| Compound | Symmetry | Theory | Theoretical band gap [eV] |
|---|---|---|---|
| SrCoCdGa2 | P4/mmm, tetragonal | TM | 0.00 |
| SbGaNAs | Pmm2, orthorhombic | vdW-DF-cx | 0.00 |
| Pt7AuSn | Imm2 | DFT-PBEsol | 0.00 |
| BaInCuTe2Se | Cmc21 | DFT-HSE06 | 0.29 |